Ti5Ni6Al (space group Immm) by MACE-MPA-0 (machine-learned potential) → average volume per atom 13.3 Å³/atom
monoclinic BiO<sub>2</sub>S<sub>4</sub>Sb<sub>3</sub> (space group Cm, No. 8) by MACE-MPA-0 (machine-learned potential) → ΔH<sub>f</sub> -0.63 eV/atom
HfWNbC3 (space group P3m1, trigonal) by MS0 → electronic density of states near the Fermi level (within about 0.4 eV) 0.329 states/eV per atom
trigonal MoN (space group P31c, No. 159), arsenic at the molybdenum position (AsMo) (site 1 of 2), 1 in 24 by DFT (r2SCAN) → substitution energy 4.69 eV
trigonal Au<sub>3</sub>CuIn<sub>2</sub>Sn<sub>6</sub>(10-10) slab (space group P-3m1, No. 164), 3.8 Å film by hybrid DFT (HSE06) (remark: doubtful: it includes the strain energy of another functional's geometry) → surface energy 0.47 J/m²
hexagonal HfPd<sub>6</sub>Sc (space group P6<sub>3</sub>/mmc, No. 194), lanthanum at the scandium position (LaSc), 1 in 4 by DFT (PBEsol) → substitution energy 0.71 eV
orthorhombic CaGa<sub>2</sub>Sr(010) slab (space group Amm2, No. 38), 6.2 Å film by DFT (PBEsol) → surface energy 0.68 J/m²
monoclinic FeNi<sub>3</sub>Pt (space group Cm, No. 8) by rMS-RPBEl → net magnetic moment μ 1.05 Bohr magnetons per atom
V2MnPd8, (100) film, about 13 Å thick (on the ordered crystal's own axes), with Ag for the outermost Pd by DFT (r2SCAN) → electronic density of states near the Fermi level (within about 0.2 eV) 0.649 states/eV per atom, degree of spin polarisation around E<sub>F</sub> 38.60 %, maximum spin magnetic moment on a single atom 4.316 Bohr magnetons
monoclinic LiSe<sub>4</sub>TiV (space group Cm, No. 8) by hybrid DFT (HSE06) → net magnetic moment μ 0.29 Bohr magnetons per atom
orthorhombic MoSi<sub>8</sub>Ta<sub>15</sub> (space group Imm2, No. 44) by DFT (r2SCAN) → electronic density of states near the Fermi level (within about 0.4 eV) 0.564 states/eV per atom
orthorhombic CuInS<sub>3</sub>Sr (space group Cmcm, No. 63), iodine at the sulfur position (IS) (5-fold site), 1 in 18 by DFT (PBEsol) → substitution energy 0.70 eV
NiBi4 (space group P4/nbm), (101) surface, 9.0 Å film by hybrid DFT (HSE06) (remark: doubtful) → electronic density of states near the Fermi level (within about 0.2 eV) 0.354 states/eV per atom
Al3GaSe2S2Te2 (space group P1) by SevenNet-0 (machine-learned potential) → polycrystalline shear modulus in the Voigt-Reuss-Hill approximation 13.26 GPa, VRH-averaged elastic modulus E 32.47 GPa, frequency of the highest optical mode at Γ in the computed cell 405.5 cm-1, mixing energy relative to Ga<sub>2</sub>SeSTe and Al<sub>2</sub>SeSTe in the Cc structure 3.435 meV atom⁻¹, VRH Poisson's ratio 0.224, speed of sound (longitudinal, polycrystalline) 3.191 km/s
orthorhombic Al<sub>2</sub>B<sub>2</sub>Co<sub>3</sub>(100) slab (space group Cmmm, No. 65), 4.4 Å film by vdW-DF-C09 → net magnetic moment μ 0.12 Bohr magnetons per atom
cubic Ag<sub>3</sub>AuSb<sub>4</sub>Sn<sub>4</sub> (space group P-43m, No. 215) by MACE-MPA-0 (machine-learned potential) → K<sub>0</sub> 54 GPa
orthorhombic NSc<sub>3</sub>Zn(110) slab (space group Cmcm, No. 63), 9.4 Å film by DFT (PBEsol) → electron work function 2.98 eV
rhombohedral In<sub>2</sub>SeTe (space group R-3m, No. 166), neutral tellurium vacancy (VTe), 28-atom cell, from the pure elements by r2SCAN+D3(BJ) (remark: doubtful: it includes the strain energy of another functional's geometry) → E<sub>f</sub> 1.43 eV
monoclinic GeSi<sub>7</sub>Ti<sub>3</sub>W (space group P2, No. 3), neutral silicon vacancy (VSi) (site 5 of 7), 36-atom cell, from the pure elements by DFT (PBEsol) → E<sub>f</sub> 2.52 eV
rhombohedral F<sub>6</sub>MoV (space group R-3, No. 148) by DFT (r2SCAN) → average volume per atom 13.1 Å³/atom
monoclinic HgMgTe<sub>2</sub> (space group C2/c, No. 15), aluminum at the magnesium position (AlMg), 25% Al by DFT (PBEsol) → computed HOMO-LUMO energy gap ΔE<sub>HL</sub> 0.000 eV
monoclinic Pb<sub>3</sub>S<sub>3</sub>Sn<sub>2</sub>Te<sub>2</sub> (space group Cm, No. 8) by DFT (PBEsol) (remark: doubtful: the gap is so narrow that the bands may be crossed or inverted) → computed E<sub>gap</sub> 0.08 eV
orthorhombic KNaO (space group Cmmm, No. 65) by hybrid DFT (HSE06) → computed E<sub>gap</sub> 2.02 eV
Pb5Sn2Se2Te5 (space group Cm), Ge substituting for Sn (next to 3 Se and 3 Te), 1 in 6 by DFT (r2SCAN) (remark: doubtful: the cells may differ in a second way, such as a distortion that only some of them made, so their differences needn't come from the stated change) → length of lattice vector c 26.20 Å, change in cell volume per atom 0.284 %
NbCoGe (space group Pnma), (001) surface, 14.2 Å film by r2SCAN+rVV10+SOC → surface energy 3.22 J/m²
tetragonal C<sub>2</sub>Mg (space group P4<sub>2</sub>/mnm, No. 136), ruthenium at the magnesium position (RuMg), 25% Ru by r2SCAN+SOC (remark: doubtful: the moment doesn't fit the electron count, so bands are partly filled on this k-mesh) → net spin magnetization integrated over the cell 0.804 Bohr magnetons, maximum spin magnetic moment on a single atom 0.777 Bohr magnetons, maximum magnitude of the site-projected orbital moment 0.042 Bohr magnetons
CaYSe2F (space group P4/nmm), neutral F vacancy, 30-atom cell by DFT (LDA) → computed HOMO-LUMO energy gap ΔE<sub>HL</sub> 0.000 eV
SnGe8C (space group Cm) by hybrid DFT (HSE06) → computed E<sub>gap</sub> 0.00 eV
FeAuZn (space group P4/nmm), (100) surface, 11.8 Å film by hybrid DFT (HSE06) → electronic density of states near the Fermi level (within about 0.2 eV) 0.283 states/eV per atom, degree of spin polarisation around E<sub>F</sub> -32.17 %, maximum spin magnetic moment on a single atom 3.224 Bohr magnetons
orthorhombic N<sub>3</sub>WY(001) slab (space group Cmcm, No. 63), 12.0 Å film by DFT (r2SCAN) → surface energy 1.25 J/m²
tetragonal Fe<sub>2</sub>NiW (space group P4/mmm, No. 123) by DFT (PBEsol) → net magnetic moment μ 0.41 Bohr magnetons per atom
cubic InNi<sub>4</sub>Zr (space group F-43m, No. 216), gallium at the indium position (GaIn), 1 in 4 by DFT (r2SCAN) → substitution energy -0.17 eV